Calculated properties

We ran r2SCAN+rVV10 on CsAuPSe2S in C2/m, #12 and found that its rate of change of the band gap with pressure is -79.5 meV/GPa, its calculated band gap volume deformation potential is 1.33 eV, its calculated direct-gap volume deformation potential aV is 0.76 eV and its modulus of hydrostatic compression is 16.8 GPa.